Simulation summary

LuMoC2 in Pnma; r2SCAN, with independent particles; optical constant k of the film at 193 nm 1.90; film refractive index at 193 nm 2.02; absorber thickness for OD = 3 at λ = 193 nm 56 nm
Ta6Mo5Ir in Immm; r2SCAN meta-GGA; heat of formation -0.34 eV per atom